{"compound": "Ga12SbAs2P9", "space_group": "P31m", "method": "HSE06", "calculated band gap [eV]": 1.76}
{"compound": "Ga4Zr10Sc2C7Br", "space_group": "R3m", "method": "r2SCAN", "shear modulus [GPa]": 94, "Young's modulus [GPa]": 229}
{"compound": "USrBa2O6(100)", "space_group": "Fm-3m", "method": "r2SCAN", "remark": "perhaps lowered by a distortion", "surface energy [J/m2]": 0.77}
{"compound": "BePt", "space_group": "P213", "method": "r2SCAN", "energy of formation [eV/atom]": -0.65}
{"compound": "Al4LiFrSb2Te4", "space_group": "I-4m2", "method": "r2SCAN+D4", "net moment [μB/atom]": 0.00}
{"compound": "Nb6SrO16(010)", "space_group": "Amm2", "method": "HSE06, as a correction to r2SCAN+rVV10", "remark": "a learned potential puts a cut that couldn't be used 0.30 J/m² lower; the crystal distorts in a learned potential", "ionisation energy by HSE06 [eV]": 7.09, "electron affinity by HSE06 at the most stable face [eV]": 3.94}
{"compound": "In5Au6GeSe12", "space_group": "P1", "method": "r2SCAN", "density [g/cm³]": 6.74, "energy above competing phases [meV/atom]": 38, "cohesive energy [eV/atom]": 3.18}
{"compound": "Hf2CdCaO6", "space_group": "R3", "method": "r2SCAN", "energy of formation [eV/atom]": -3.20}